Computed values

| Compound | System | Method | Remark | ⁷¹Ga quadrupolar coupling constant C_Q [MHz] |
|---|---|---|---|---|
| a-InGaZnO₄ at a low density of 5.24 g/cm³ | Ga atom (bonded to 4 O; 3.77 Å from the defect) at an O vacancy holding one H (charge -1; as H on metal; the missing O was bonded to 2 Ga and 1 Zn; nearest metals Ga at 1.4 Å, Ga at 1.4 Å, Zn at 1.9 Å, Ga at 3.8 Å and In at 3.8 Å) | HSE06 on r²SCAN geometries | such values missed their lab check; a learned potential made the glass; metals trap two of the electrons, and in HSE06 such forms are almost never as stable as charge +1 | -15.8 |